Relaxed structures from a DFT study of an ordered monolayer of the alcohol C8H18O (R-OH → RO* + H*, R = octyl, H* on a surface anion) on bare tetragonal SrTiO3(001), SrO-ended

They can include metastable forms, forms that only their symmetry keeps from distorting, and reference structures, such as a clean host or a free molecule. Many lattices were held, and may come from another functional. Learned potentials proposed many of the starting structures, and made any amorphous part.

A slab (24 C, 54 H, 31 O, 12 Sr and 8 Ti atoms), relaxed in rev-vdW-DF2 with the first 20 atoms held:
129
Lattice="5.5023 0 0 0 11.0046 0 0 0 36" pbc="T T F"
O 5.495 0.001 1
O 2.754 2.752 1
O 5.495 5.503 1
O 2.754 8.255 1
Sr 2.751 0.003 1.193
Sr 5.499 2.754 1.193
Sr 2.751 5.505 1.193
Sr 5.499 8.256 1.193
Ti 5.501 0.002 2.918
O 1.31 1.441 2.95
Ti 2.749 2.753 2.918
Ti 5.501 5.505 2.918
O 1.31 6.943 2.95
Ti 2.749 8.256 2.918
O 4.061 1.313 2.957
O 4.188 4.064 2.957
O 1.437 4.192 2.951
O 4.061 6.816 2.957
O 4.188 9.567 2.957
O 1.437 9.694 2.951
O 2.722 2.764 4.929
O 0.032 5.521 4.93
O 0.035 10.953 4.949
Sr 2.747 10.999 4.932
Sr 0.002 2.79 4.966
Sr 2.753 5.499 5.009
Sr 0.036 8.219 4.976
O 2.667 8.273 4.989
O 4.233 1.538 6.844
Ti 2.744 2.696 6.837
O 4.302 7.048 6.844
O 3.924 9.828 6.822
O 1.479 1.229 6.856
O 1.262 4.01 6.9
Ti 2.846 8.209 6.925
Ti 5.486 10.947 6.888
O 3.984 4.219 6.952
Ti 0.027 5.482 7.022
O 1.578 6.779 7.092
O 1.178 9.503 7.18
Sr 5.48 2.779 8.791
O 5.424 5.494 8.839
Sr 2.711 10.95 8.838
O 5.206 0.284 8.897
O 2.476 2.558 8.936
Sr 2.822 5.29 9.014
O 3.191 8.43 8.961
Sr 0.223 8.018 9.109
H 0.216 10.766 9.647
H 3.043 2.836 9.782
H 2.777 7.947 9.768
O 3.996 3.503 10.622
O 2.029 6.903 10.618
O 1.045 10.023 10.571
H 4.999 10.692 11.808
H 1.242 1.439 11.935
C 0.57 10.377 11.855
C 3.858 3.454 12.022
C 1.94 6.996 12.019
H 2.892 8.924 12.148
H 2.82 3.727 12.327
H 4.71 5.408 12.267
H 0.927 7.352 12.328
H 4.022 2.419 12.405
H 3.993 7.552 12.416
H 2.45 0.241 12.451
C 1.373 0.5 12.512
H 0.364 4.086 12.49
H 2.049 5.99 12.486
H 0.591 9.496 12.532
C 2.977 7.936 12.638
C 4.828 4.404 12.716
C 0.983 0.722 13.977
H 5.418 1.013 14.037
C 2.783 8.073 14.149
H 1.714 2.75 14.214
C 4.606 4.473 14.225
H 1.732 8.364 14.347
H 3.604 10.069 14.331
H 3.549 4.748 14.418
H 5.411 6.465 14.462
H 1.063 10.761 14.515
H 2.905 1.502 14.593
H 2.911 7.083 14.629
C 1.835 1.765 14.703
H 4.741 3.468 14.67
H 4.761 8.783 14.695
H 1.071 5.179 14.796
C 3.703 9.085 14.829
C 0.012 5.472 14.939
C 1.501 1.888 16.191
H 0.436 2.175 16.307
C 3.396 9.237 16.32
C 5.212 5.595 16.431
H 2.332 9.526 16.439
H 4.188 0.235 16.534
H 2.288 3.889 16.457
H 4.15 5.886 16.56
H 1.597 0.894 16.67
H 0.513 7.59 16.66
H 3.443 2.605 16.822
H 3.495 8.252 16.816
C 2.379 2.894 16.936
H 5.311 4.602 16.911
H 5.34 9.964 16.941
H 1.66 6.306 17.042
C 4.275 10.258 17.038
C 0.599 6.603 17.154
C 2.045 3.018 18.423
H 0.986 3.317 18.532
C 3.926 10.416 18.519
C 0.266 6.753 18.639
H 2.864 10.715 18.606
H 2.863 5.022 18.708
H 4.71 7.061 18.741
H 4.747 1.418 18.755
H 2.129 2.025 18.9
H 1.104 8.753 18.874
H 4.005 9.433 19.02
H 3.996 3.717 19.107
H 0.343 5.768 19.134
H 0.364 0.121 19.219
C 4.808 0.43 19.238
C 2.937 4.019 19.157
H 2.221 7.445 19.314
C 1.165 7.762 19.351
H 2.663 4.105 20.221
H 4.514 0.552 20.293
H 0.889 7.881 20.411

A slab (24 C, 54 H, 31 O, 12 Sr and 8 Ti atoms), relaxed in rev-vdW-DF2 with the first 20 atoms held:
129
Lattice="5.5023 0 0 0 11.0046 0 0 0 36" pbc="T T F"
O 5.495 0.001 1
O 2.754 2.752 1
O 5.495 5.503 1
O 2.754 8.255 1
Sr 2.751 0.003 1.193
Sr 5.499 2.754 1.193
Sr 2.751 5.505 1.193
Sr 5.499 8.256 1.193
Ti 5.501 0.002 2.918
O 1.31 1.441 2.95
Ti 2.749 2.753 2.918
Ti 5.501 5.505 2.918
O 1.31 6.943 2.95
Ti 2.749 8.256 2.918
O 4.061 1.313 2.957
O 4.188 4.064 2.957
O 1.437 4.192 2.951
O 4.061 6.816 2.957
O 4.188 9.567 2.957
O 1.437 9.694 2.951
Sr 2.752 0.028 4.935
O 2.712 2.738 4.918
O 0.038 5.549 4.926
Sr 0.007 2.794 4.959
Sr 2.747 5.475 4.992
Sr 0.033 8.218 4.973
O 2.664 8.268 4.999
O 0.043 10.938 4.956
O 4.253 1.533 6.836
O 3.912 9.836 6.839
O 1.483 1.219 6.883
Ti 2.764 2.696 6.898
O 1.275 4.028 6.869
O 4.003 4.226 6.872
O 4.297 7.052 6.865
Ti 2.841 8.227 6.917
Ti 5.496 10.947 6.885
Ti 0.021 5.481 6.997
O 1.572 6.777 7.119
O 1.176 9.493 7.192
Sr 0.036 2.769 8.744
O 5.381 5.432 8.833
O 5.218 0.286 8.906
O 2.585 2.684 8.879
Sr 2.799 5.31 8.892
Sr 2.72 10.961 8.858
O 3.19 8.44 8.985
Sr 0.223 7.993 9.104
H 0.212 10.751 9.645
H 2.784 7.937 9.773
H 3.299 2.86 10.088
O 2.033 6.809 10.613
O 1.032 9.987 10.594
O 4.087 3.15 10.758
H 4.917 10.645 11.751
C 0.485 10.328 11.851
H 1.152 1.383 11.972
C 1.837 6.927 11.997
C 3.711 3.299 12.122
H 2.661 3.657 12.191
H 0.806 7.3 12.227
H 2.789 8.847 12.164
H 4.574 5.261 12.279
H 1.896 5.928 12.492
H 3.861 7.475 12.521
H 0.468 9.442 12.524
H 2.326 0.182 12.56
C 1.249 0.447 12.56
H 3.753 2.319 12.641
H 0.18 3.938 12.676
C 2.836 7.868 12.676
C 4.64 4.289 12.803
C 0.781 0.679 14.001
H 5.217 0.982 14.002
C 2.557 8.035 14.169
H 1.531 2.698 14.26
C 4.321 4.459 14.286
H 1.502 8.35 14.305
H 3.266 4.781 14.397
H 3.4 10.02 14.355
H 5.163 6.442 14.491
H 0.819 10.721 14.547
H 2.676 1.432 14.716
H 2.64 7.054 14.677
C 1.606 1.717 14.765
H 4.391 3.477 14.793
H 4.519 8.724 14.787
H 0.78 5.138 14.897
C 3.462 9.044 14.875
C 5.227 5.46 14.998
C 1.202 1.87 16.233
H 0.138 2.173 16.294
C 3.101 9.229 16.348
H 2.039 9.538 16.423
H 1.998 3.867 16.504
C 4.881 5.622 16.477
H 3.916 0.219 16.555
H 3.823 5.939 16.569
H 1.263 0.884 16.733
H 0.212 7.606 16.71
H 3.126 2.577 16.929
H 3.164 8.252 16.867
C 2.061 2.879 16.998
H 4.942 4.636 16.977
H 5.033 9.938 17.024
H 1.328 6.303 17.125
C 3.97 10.249 17.079
C 0.27 6.621 17.212
C 1.674 3.026 18.471
H 0.614 3.334 18.537
C 3.572 10.439 18.544
H 2.512 10.751 18.589
C 5.409 6.782 18.688
H 4.408 1.435 18.768
H 2.505 5.025 18.753
H 4.355 7.109 18.766
H 0.773 8.769 18.939
H 1.733 2.038 18.965
H 3.623 9.465 19.065
H 3.605 3.713 19.224
C 2.548 4.029 19.223
H 5.458 5.797 19.187
H 5.496 0.135 19.297
C 4.441 0.457 19.273
H 1.86 7.443 19.401
C 0.808 7.777 19.418
H 4.112 0.604 20.315
H 2.231 4.139 20.273
H 0.512 7.901 20.472

A slab (24 C, 54 H, 31 O, 12 Sr and 8 Ti atoms), relaxed in rev-vdW-DF2 with the first 20 atoms held:
129
Lattice="-5.5023 5.5023 0 -5.5023 -5.5023 0 0 0 36" pbc="T T F"
O -8.251 -2.75 1
O -5.509 0.001 1
O -0.007 0.001 1
O -8.251 2.752 1
Sr -5.506 -2.748 1.193
Sr -8.254 0.002 1.193
Sr -2.751 0.003 1.193
Sr -5.506 2.754 1.193
O -4.192 -4.062 2.95
Ti -2.753 -2.749 2.918
Ti -5.504 0.002 2.918
Ti -0.002 0.002 2.918
O -4.192 1.441 2.95
Ti -2.753 2.753 2.918
O -6.817 -1.438 2.957
O -9.568 -1.311 2.951
O -4.065 -1.311 2.951
O -6.943 1.313 2.957
O -1.441 1.313 2.957
O -6.817 4.064 2.957
O -10.912 -0.004 4.915
Sr -5.483 -2.768 4.967
O -2.876 -2.736 4.952
Sr -8.293 0.006 4.994
O -5.432 -0.031 4.965
Sr -2.738 -0.004 4.966
O -2.825 2.743 4.955
Sr -5.488 2.801 4.965
O -6.751 -4.007 6.785
O -1.49 -1.272 6.782
O -6.765 1.514 6.753
O -7.015 -1.267 6.86
Ti -5.543 -0.048 6.903
Ti -8.222 2.716 6.881
Ti -2.715 2.697 6.859
Ti -0.01 -0.008 7.005
O -4.01 1.262 7.028
O -4.197 3.993 7.036
O -4.273 -1.469 7.096
O -9.487 1.279 7.075
O -0.209 -0.013 8.814
Sr -5.527 2.729 8.759
Sr -2.713 -0.072 8.857
O -5.876 0.201 8.909
O -7.961 2.932 8.89
O -7.876 -2.962 8.993
Sr -5.348 -2.874 9.033
Sr -8.421 -0.251 9.026
H -5.317 -0.169 9.727
H -8.358 2.419 9.712
H -2.974 2.751 9.785
O -9.155 1.499 10.51
O -4.406 -0.839 10.615
O -4.005 3.59 10.609
H -5.856 4.287 11.205
H -5.659 2.513 11.322
C -5.109 3.491 11.459
H -5.667 -3.031 11.948
C -9.227 1.537 11.913
H -5.705 -4.806 12.049
C -4.39 -0.421 11.971
H -6.317 0.578 12.118
H -3.848 0.551 12.079
H -3.175 -3.084 12.31
C -5.168 -3.907 12.406
H -6.377 -1.168 12.403
H -8.737 0.641 12.351
H -3.817 -1.153 12.581
C -5.78 -0.258 12.608
C -4.844 3.581 12.963
H -9.776 -1.001 13.174
H -1.302 -1.095 13.294
H -4.212 2.731 13.28
H -6.731 2.657 13.451
C -6.183 3.584 13.701
C -5.267 -3.796 13.923
H -7.216 -2.859 13.971
C -5.713 -0.025 14.125
H -1.76 0.887 14.125
H -4.708 -2.901 14.258
H -5.141 0.9 14.333
H -4.756 -4.659 14.389
C -6.7 -3.716 14.443
H -7.652 0.909 14.395
H -7.671 -0.844 14.565
H -5.131 -0.845 14.587
C -7.082 0.059 14.813
C -6.128 3.726 15.219
H -2.577 -0.862 15.358
H -8.093 2.887 15.533
H -5.558 4.633 15.494
H -5.573 2.874 15.656
C -2.03 -1.706 15.822
C -6.757 -3.581 15.962
H -3.196 2.865 16.058
H -3.244 1.11 16.232
H -6.187 -2.682 16.264
C -7.006 0.208 16.336
H -6.23 -4.437 16.425
C -2.671 2.01 16.525
H -8.952 1.128 16.584
H -6.426 1.114 16.589
H -8.961 -0.625 16.762
H -6.437 -0.641 16.762
C -8.379 0.283 17.011
C -2.067 -1.556 17.341
H -4.017 -0.631 17.426
H -4.047 -2.385 17.573
H -1.509 -0.648 17.639
H -7.036 3.099 17.809
C -3.492 -1.484 17.893
C -2.696 2.165 18.046
H -4.671 3.076 18.158
H -7.629 -2.431 18.321
H -4.675 1.321 18.425
C -8.316 0.438 18.532
H -2.153 1.32 18.507
C -4.11 2.248 18.619
H -4.765 -4.115 18.794
H -7.727 1.339 18.781
H -10.29 -0.378 18.988
H -7.757 -0.412 18.964
C -9.697 0.529 19.185
C -3.553 -1.356 19.414
H -4.103 2.413 19.709
H -4.594 -1.306 19.775
H -3.036 -0.445 19.758
H -3.07 -2.217 19.905
H -9.622 0.648 20.277

A slab (24 C, 54 H, 31 O, 12 Sr and 8 Ti atoms), relaxed in rev-vdW-DF2 with the first 20 atoms held:
129
Lattice="5.5023 0 0 0 11.0046 0 0 0 36" pbc="T T F"
O 5.495 0.001 1
O 2.754 2.752 1
O 5.495 5.503 1
O 2.754 8.255 1
Sr 2.751 0.003 1.193
Sr 5.499 2.754 1.193
Sr 2.751 5.505 1.193
Sr 5.499 8.256 1.193
Ti 5.501 0.002 2.918
O 1.31 1.441 2.95
Ti 2.749 2.753 2.918
Ti 5.501 5.505 2.918
O 1.31 6.943 2.95
Ti 2.749 8.256 2.918
O 4.061 1.313 2.957
O 4.188 4.064 2.957
O 1.437 4.192 2.951
O 4.061 6.816 2.957
O 4.188 9.567 2.957
O 1.437 9.694 2.951
O 2.732 2.742 4.904
O 0.013 5.521 4.91
Sr 2.745 0.064 4.965
Sr 5.499 2.81 4.988
Sr 2.744 5.449 4.977
Sr 0.008 8.197 4.966
O 2.764 8.362 4.989
O 5.48 10.891 4.982
O 4.07 4.179 6.835
Ti 5.498 0.014 6.876
O 1.395 1.318 6.869
O 4.153 1.367 6.858
O 1.319 4.078 6.933
O 1.444 6.841 6.887
O 4.182 6.977 6.882
Ti 2.745 8.249 6.878
Ti 2.753 2.764 6.974
Ti 5.487 5.49 6.978
O 1.328 9.583 7.052
O 4.083 9.669 7.209
Sr 2.727 0.135 8.815
O 2.846 2.7 8.818
O 5.413 5.541 8.831
Sr 0.008 8.125 8.809
Sr 0 2.847 8.947
Sr 2.729 5.428 8.887
O 0.181 0.291 9.026
O 2.551 7.975 9.052
H 3.041 8.531 9.727
H 5.199 10.709 9.684
O 4.141 9.629 10.396
O 0.802 3.031 11.225
O 2.226 5.023 11.205
H 1.526 4.088 11.264
H 1.235 1.015 11.509
H 2.63 2.135 11.651
C 4.169 9.77 11.809
C 1.541 2.024 11.88
H 0.748 9.237 12.046
H 4.313 10.839 12.086
H 3.19 9.468 12.246
H 5.119 7.871 12.251
H 2.588 6.676 12.397
C 2.446 5.577 12.489
C 5.27 8.947 12.479
H 4.582 5.236 12.674
H 3.579 3.859 13.117
H 1.539 5.431 13.116
C 3.65 4.959 13.203
C 1.36 2.065 13.401
H 0.325 1.767 13.656
H 1.461 3.119 13.718
H 3.392 1.453 13.789
H 2.219 0.138 13.947
C 5.29 9.166 13.993
C 2.375 1.214 14.162
H 5.417 10.248 14.197
H 1.864 8.641 14.326
H 4.299 8.897 14.408
H 0.736 7.302 14.57
C 3.717 5.354 14.68
C 0.869 8.387 14.742
H 3.861 6.448 14.777
H 0.299 4.874 15.044
H 2.737 5.138 15.153
H 4.689 3.531 15.315
C 4.808 4.622 15.463
C 2.343 1.446 15.672
H 2.442 2.532 15.871
H 4.426 0.984 16.002
H 1.352 1.156 16.075
C 0.854 8.679 16.243
H 3.343 10.613 16.24
C 3.442 0.697 16.423
H 0.969 9.769 16.402
H 2.927 8.185 16.624
H 5.358 8.42 16.651
H 1.808 6.846 16.899
C 4.792 4.933 16.959
C 1.929 7.938 17.038
H 4.914 6.023 17.113
H 1.363 4.442 17.345
H 3.794 4.681 17.372
H 0.247 3.094 17.583
C 0.363 4.183 17.748
C 3.441 0.961 17.928
H 3.526 2.05 18.111
H 0.035 0.582 18.285
H 2.463 0.66 18.353
H 4.513 10.157 18.43
C 1.907 8.268 18.531
C 4.561 0.23 18.67
H 2.017 9.361 18.662
H 3.997 7.8 18.945
H 0.912 8.014 18.945
C 0.335 4.473 19.249
H 2.884 6.447 19.235
C 2.993 7.54 19.322
H 0.446 5.561 19.413
H 2.424 3.989 19.654
H 4.842 4.205 19.652
H 1.309 2.629 19.899
C 1.419 3.72 20.021
C 4.502 0.422 20.184
H 2.961 7.799 20.393
H 4.556 1.49 20.453
H 3.557 0.025 20.594
H 5.332 10.909 20.692
H 1.385 3.944 21.099

A slab (8 C, 18 H, 15 O, 6 Sr and 4 Ti atoms), relaxed in rev-vdW-DF2 with the first 10 atoms held:
51
Lattice="5.5023 0 0 0 5.5023 0 0 0 36" pbc="T T F"
O 5.495 0.001 1
O 2.754 2.752 1
Sr 2.751 0.003 1.193
Sr 5.499 2.754 1.193
Ti 5.501 0.002 2.918
O 1.31 1.441 2.95
Ti 2.749 2.753 2.918
O 4.061 1.313 2.957
O 4.188 4.064 2.957
O 1.437 4.192 2.951
O 0.062 0.039 4.931
Sr 2.731 0.013 4.957
Sr 0.006 2.749 4.971
O 2.686 2.694 4.954
O 4.002 4.228 6.77
O 4.216 1.491 6.925
Ti 2.781 2.753 6.851
O 1.288 4.021 6.966
Ti 5.491 5.467 7.013
O 1.483 1.313 7.094
O 5.332 5.366 8.844
Sr 2.741 5.483 8.832
Sr 0.042 2.684 8.866
O 3.035 2.993 8.983
H 2.517 2.491 9.722
O 1.606 1.633 10.563
H 3.97 0.578 11.236
H 2.695 4.978 11.84
C 2.139 1.572 11.866
C 3.185 0.458 12.015
H 2.622 2.539 12.153
H 1.335 1.407 12.617
H 0.098 4.819 12.668
C 3.89 0.444 13.371
H 4.415 1.409 13.506
H 4.363 3.835 13.467
C 4.896 4.804 13.525
H 3.138 0.386 14.182
H 1.872 3.705 14.164
C 0.183 4.882 14.833
H 0.727 0.344 14.867
H 0.637 2.772 15.016
C 1.178 3.738 15.026
H 3.665 2.619 15.67
H 4.981 4.901 15.688
C 1.985 3.85 16.321
H 2.538 4.808 16.32
C 2.964 2.693 16.518
H 2.429 1.731 16.588
H 1.288 3.902 17.179
H 3.56 2.813 17.437

A slab (8 C, 18 H, 15 O, 6 Sr and 4 Ti atoms), relaxed in rev-vdW-DF2 with the first 10 atoms held:
51
Lattice="5.5023 0 0 0 5.5023 0 0 0 36" pbc="T T F"
O 5.495 0.001 1
O 2.754 2.752 1
Sr 2.751 0.003 1.193
Sr 5.499 2.754 1.193
Ti 5.501 0.002 2.918
O 1.31 1.441 2.95
Ti 2.749 2.753 2.918
O 4.061 1.313 2.957
O 4.188 4.064 2.957
O 1.437 4.192 2.951
O 2.706 2.701 4.931
Sr 2.733 0.011 4.958
O 0.059 0.058 4.954
Sr 0 2.741 4.973
O 4.047 4.232 6.772
Ti 5.484 5.468 6.846
O 1.28 4.063 6.938
O 4.212 1.443 6.955
Ti 2.769 2.751 7.016
O 1.418 1.292 7.081
O 2.899 2.918 8.841
Sr 2.728 5.491 8.814
Sr 0.039 2.697 8.857
O 5.251 5.228 9.003
H 0.213 0.165 9.791
O 1.147 1.198 10.526
H 3.718 0.495 11.212
C 1.798 1.365 11.761
H 2.245 2.386 11.832
H 2.499 4.824 11.798
C 2.919 0.337 11.968
H 1.084 1.281 12.613
H 5.343 4.784 12.664
C 3.602 0.379 13.334
H 4.107 3.782 13.438
H 4.104 1.357 13.46
C 4.627 4.758 13.509
H 2.84 0.316 14.134
H 1.585 3.654 14.151
C 5.399 4.831 14.827
H 0.439 0.293 14.874
H 0.343 2.719 14.989
C 0.888 3.682 15.013
H 3.376 2.552 15.658
H 4.686 4.841 15.674
C 1.691 3.776 16.311
H 2.246 4.732 16.325
H 2.128 1.652 16.546
C 2.665 2.613 16.499
H 0.991 3.818 17.167
H 3.251 2.716 17.426

A slab (8 C, 18 H, 15 O, 6 Sr and 4 Ti atoms), relaxed in rev-vdW-DF2 with the first 10 atoms held:
51
Lattice="5.5023 0 0 0 5.5023 0 0 0 36" pbc="T T F"
O 5.495 0.001 1
O 2.754 2.752 1
Sr 2.751 0.003 1.193
Sr 5.499 2.754 1.193
Ti 5.501 0.002 2.918
O 1.31 1.441 2.95
Ti 2.749 2.753 2.918
O 4.061 1.313 2.957
O 4.188 4.064 2.957
O 1.437 4.192 2.951
O 0.056 0.044 4.931
Sr 2.732 0.016 4.962
O 2.691 2.689 4.956
Sr 0.004 2.75 4.968
Ti 2.779 2.764 6.847
O 4.017 4.213 6.767
O 4.21 1.483 6.942
O 1.296 4.022 6.95
Ti 5.495 5.477 7.016
O 1.48 1.314 7.09
Sr 0.047 2.704 8.834
O 5.338 5.347 8.843
Sr 2.751 0.008 8.852
O 3.03 3.017 9.001
H 2.553 2.551 9.771
O 1.636 1.53 10.484
H 0.198 0.669 11.706
C 0.917 1.523 11.688
H 0.288 2.451 11.793
H 3.356 2.784 12.205
H 2.427 0.524 12.843
C 1.814 1.444 12.923
C 2.729 2.653 13.108
H 2.109 3.569 13.19
H 5.173 3.901 13.707
H 1.177 1.324 13.82
H 4.25 1.618 14.239
C 3.624 2.527 14.341
C 4.528 3.734 14.592
H 3.908 4.646 14.693
H 2.991 2.356 15.235
H 1.512 4.866 15.207
H 0.497 2.649 15.753
C 5.402 3.578 15.838
H 0.253 0.189 16.132
C 0.843 4.756 16.08
H 4.752 3.441 16.724
H 2.267 3.674 17.328
C 1.678 4.606 17.351
H 2.383 5.444 17.477
H 1.035 4.569 18.245
